Computed values

When an ordered monolayer of the thiol C11H24S (R-SH → RS* + H*, R = undecyl, H* on a surface anion) on bare wurtzite ZnO(10-10) (4.47 molecules per nm², 3 per cell) is calculated with rev-vdW-DF2 (remark: this kind of calculation missed its lab check; such tilts were far too large), the mean tilt of the tails from the surface normal is 38 degrees.
We ran rev-vdW-DF2 on an ordered monolayer of the thiol C11H22S (R-SH → RS* + H*, R = undec-10-enyl, H* on a surface anion) on pristine m-ZrO2(-111) (4.51 molecules/nm², 2 per cell) (remark: this kind of calculation missed its lab check; such tilts were far too large; protons moved, so the layer isn't quite the equation's product) and found that its mean tilt of the tails from the surface normal is 41.5 degrees.
When an ordered monolayer of the phosphonic acid C12H27O3P (R-PO(OH)2 → RPO3H* + ½ H2, R = dodecyl) on bare θ-TaN(0001), ending in Ta (3.84 molecules per nm², 2 per cell) is calculated with rev-vdW-DF2 (remark: this kind of calculation missed its lab check; such tilts were far too large; a head's P has sunk onto the metal, so it's no plain phosphonate; a packing with broken molecules is lower, so the layer may not last; a proton has passed between the heads, so the equation gives their average form), the mean tilt of the tails from the surface normal is 46.5 degrees.